| Compound | Symmetry | Case | Theory | Remark | Result |
|---|---|---|---|---|---|
| 4H-SiC | P63mc | Si on C's site next to Si on C's site, 4H polytype, charge 0, Cs symmetry, local vibrational mode: the highest of 5, in a phonon gap | HSE06 at r2SCAN's lattice | its lab check passed, but had no case like this | harmonic wavenumber 690 cm-1 |
| hydroxylated α-Al2O3(0001) with a bridging OH density of 15.3 nm⁻² | - | band of the bend of OH bonded to two Al (the 6th highest in wavenumber of 7 such; 3 modes per cell) at the reacting site before the step O-H* + (O)2MoF4* → (O)3MoF3* + HF (earlier: MoF6 binds at O-H and loses F as HF, then the grafted group loses F as HF to another O-H), 1.4 nm² cell | rev-vdW-DF2 | such values missed their lab check in r2SCAN+rVV10; less sure, as it couples to atoms that were held | harmonic wavenumber (intensity-weighted mean) 679 cm-1 |
| Si(100)-(2×1) surface made up of H–Si–Si–NH2 dimers with all NH2 groups on one side of the row | - | band of the antisymmetric C-H stretch of CH3 bonded to N (the higher in wavenumber of 2 such; 3 modes per cell) at the reacting site after the step N-H* + Hf(NEtMe)4 → N-Hf(NEtMe)3* + HNEtMe, 1.2 nm² cell | rev-vdW-DF2 | the product may have lower forms | harmonic wavenumber (intensity-weighted mean) 2975 cm-1 |
| bare Ru(0001) | - | band of the Ti-Cl stretch of Cl bonded to Ti (mixed with the symmetric Ru-Ti stretch of Ti bonded to Cl and three Ru; one mode per cell) at the reacting site after the step TiCl2* → TiCl* + Cl* (earlier: TiCl4 dissociates at its bond to Cl, then the fragment gives Cl to the face), 1.0 nm² cell | r2SCAN+rVV10 | such values missed their lab check in r2SCAN+rVV10; the product may have lower forms | harmonic wavenumber 455 cm-1 |
| zinc-blende GaSb | - | hydrogen at an interstitial site adjacent to a zinc-on-gallium substitution, charge 0, C3v symmetry, local vibrational mode: the highest of 2, mainly a stretch of Sb-H | PBEsol at r2SCAN's lattice | rough, as the stretch pulls hard on its neighbours | harmonic wavenumber (64-site cell, one k-point) 1763 cm-1 |
| amorphous SiO2 with 4.1 OH/nm² | - | band of the O-H stretch of hydrogen-bonded OH bonded to Si (one mode per cell) at the reacting site after the step O-H* + O-HfI3* → (O)2HfI2* + HI (earlier: HfI4 binds at O-H and loses I as HI), 1.5 nm² cell | r2SCAN+rVV10 | such values missed their lab check in r2SCAN+rVV10; one small patch, and a learned potential made the glass; the product may have lower forms | harmonic wavenumber 3566 cm-1; harmonic wavenumber with D in place of H 2601 cm-1 |
| zinc-blende GaAs | F-43m | B on Ga's site next to O on As's site, charge -1, Cs symmetry, local vibrational mode: the 3rd highest of 4 | RPBE at r2SCAN's lattice | - | harmonic wavenumber (64-site cell, one k-point) 430 cm-1 |
| Ge(100)-(2×1) surface made up of H–Ge–Ge–SH dimers with all SH groups on one side of the row | - | band of the Hf-Cl stretch of Cl bonded to Hf (the lower in wavenumber of 2 such; one mode per cell) at the reacting site after the step S-H* + HfCl4 → S-HfCl3* + HCl, 1.3 nm² cell | DFT-PBEsol | the product may have lower forms | harmonic wavenumber 315 cm-1 |
| rock-salt MgO | - | titanium-on-magnesium substitution adjacent to a nitrogen-on-oxygen substitution, charge 0, C4v symmetry, local vibrational mode: the only one, mainly a stretch of Ti-N | DFT (r2SCAN) | its lab check passed, but had no case like this | harmonic wavenumber 780 cm-1; harmonic wavenumber (¹⁵N in place of ¹⁴N at the defect's N) 761 cm-1; harmonic wavenumber (⁴⁶Ti in place of ⁴⁸Ti at a Ti 1.89 Å from the defect's N) 781 cm-1 |
| baddeleyite-type HfO2 | - | lanthanum-on-hafnium substitution adjacent to a carbon-on-oxygen substitution, charge -1, at a 4-fold site of O, C1 symmetry, local vibrational mode: the only one, an asymmetric Hf-C-Hf stretch | RPBE at r2SCAN's lattice | its lab check passed, but had no case like this | harmonic wavenumber 878 cm-1 |
| CaF2 | Fm-3m | O on F's site next to a vacancy of F, charge +1, C2v symmetry, local vibrational mode: the only one | DFT (r2SCAN) | may lie within the host's longitudinal optical band | harmonic wavenumber 448 cm-1 |
| (0001) face of beta-Si3N4 carrying 6.0 NH2 sites and 6.0 NH sites per nm² | - | band of the Si-N stretch of NH2 bonded to Si (mixed with the motion of the slab's own bonds; 6 modes per cell) at the reacting site before the step N-MoF5* + NH3 → N-MoF4(NH2)* + HF (earlier: MoF6 binds at N-H and loses F as HF; one surface proton had also moved), 1.5 nm² cell | r2SCAN+rVV10 | such values missed their lab check in r2SCAN+rVV10; less sure, as it couples to atoms that were held | harmonic wavenumber (intensity-weighted mean) 870 cm-1; harmonic wavenumber with D in place of H 826 cm-1 |
| zinc-blende InP | - | nitrogen-on-phosphorus substitution adjacent to a beryllium-on-indium substitution, charge +2, Cs symmetry, local vibrational mode: the highest of 9 found about its light atoms, shared by the defect's Be and N | RPBE at r2SCAN's lattice | - | harmonic wavenumber (64-site cell, one k-point) 1065 cm-1 |
| wurtzite GaN | - | interstitial nitrogen adjacent to a phosphorus-on-nitrogen substitution, charge -1, C1 symmetry, local vibrational mode: the highest of 3 found about its light atoms, shared by the defect's P and N | HSE06 at r2SCAN's lattice | - | harmonic wavenumber 961 cm-1 |
| amorphous InGaZnO4 with 6.9 OH/nm² | - | band of the antisymmetric deformation of CH3 bonded to Si (4 modes per cell) at the reacting site before the step O-H* + O-SiMe2(NMe2)* → (O)2SiMe2* + HNMe2 (earlier: SiMe2(NMe2)2 binds at O-H and loses NMe2 as HNMe2), 1.2 nm² cell | rev-vdW-DF2 | such values missed their lab check in r2SCAN+rVV10; one small patch, and a learned potential made the glass | harmonic wavenumber (intensity-weighted mean) 1401 cm-1 |
| monoclinic ZrO2 | P21/c | C on O's site next to La on Zr's site, charge 0, at a 4-fold site of O, C1 symmetry, local vibrational mode: the 2nd highest of 2, an asymmetric Zr-C-Zr stretch | PBEsol at r2SCAN's lattice | its lab check passed, but had no case like this; may lie within the host's longitudinal optical band | harmonic wavenumber 796 cm-1 |
| zinc-blende ZnS | F-43m | Al on Zn's site next to interstitial H, charge 0, C3v symmetry, local vibrational mode: the 5th highest of 5, in a phonon gap | DFT (r2SCAN) | its lab check passed, but had no case like this | harmonic wavenumber 229 cm-1; harmonic wavenumber (³⁴S in place of ³²S at an S 2.58 Å from the defect's Al) 227 cm-1 |
| clean Ir(111) surface | - | band of the antisymmetric Mo-Cl stretch of Cl bonded to Ir and Mo (one mode per cell) at the reacting site after the step MoOCl4 → MoOCl3* + Cl*, 1.0 nm² cell | r2SCAN+rVV10 | such values missed their lab check in r2SCAN+rVV10; the product may have lower forms | harmonic wavenumber 308 cm-1 |
| molybdenite (MoS2) | P6_3/mmc, #194 | oxygen-on-sulfur substitution adjacent to a fluorine-on-sulfur substitution, 2H polytype, at the measured lattice, charge -1, Cs symmetry, local vibrational mode: the 2nd highest of 4 | RPBE | may lie within the host's longitudinal optical band | harmonic wavenumber 483 cm-1 |
| clean Al(111) surface | - | band of the Al-N stretch of N bonded to Al, two C and Hf (mixed with the motion of the slab's own bonds; one mode per cell) at the reacting site after the step Hf(NMe2)4 → Hf(NMe2)3* + NMe2*, 1.1 nm² cell | r2SCAN+rVV10 | such values missed their lab check in r2SCAN+rVV10; the product may have lower forms | harmonic wavenumber 321 cm-1; harmonic wavenumber with D in place of H 300 cm-1 |
| (2×1)-O on Mo(110), 0.5 ML, threefold hollow adsorption | - | band of the O-H stretch of OH bonded to three Mo (one mode per cell) at the reacting site after the step H2O → OH* + H* (H2O dissociates at a bond to H), 1.1 nm² cell | DFT-PBEsol | such values missed their lab check in r2SCAN+rVV10; the product may have lower forms | harmonic wavenumber 3572 cm-1 |
| H-terminated Si0.5Ge0.5(100)-(2×1) (one H per dimer atom) | - | band of the Hf-N stretch of N bonded to two C and Hf (mixed with the rock of CH3 bonded to C; 2 modes per cell) at the reacting site after the step Si-H* + Hf(NEtMe)4 → Si-Hf(NEtMe)3* + HNEtMe, 1.2 nm² cell | DFT-PBEsol | one random arrangement of the alloy; the product may have lower forms | harmonic wavenumber (intensity-weighted mean) 571 cm-1 |
| clean Rh(111) surface | - | band of the symmetric Rh-C stretch of C bonded to O and three Rh (mixed with the skeletal bend at Rh bonded to C and 9 Rh; motion of the slab's own bonds; one mode per cell) at the reacting site after the step CoCp(CO)2 → Co(C5H5)(CO)* + CO*, 1.0 nm² cell | rev-vdW-DF2 | such values missed their lab check in r2SCAN+rVV10; the product may have lower forms | harmonic wavenumber 381 cm-1 |
| NH2/H-terminated AlN(10-10) (one NH2 on each surface Al, one H on each surface N) | - | band of the rock of CH3 bonded to C (mixed with the rock of CH3 bonded to N; the higher in wavenumber of 2 such; 2 modes per cell) at the reacting site after the step N-H* + Hf(NEtMe)4 → N-Hf(NEtMe)3* + HNEtMe, 0.9 nm² cell | r2SCAN+rVV10 | noisy force constants; the product may have lower forms | harmonic wavenumber (intensity-weighted mean) 1091 cm-1 |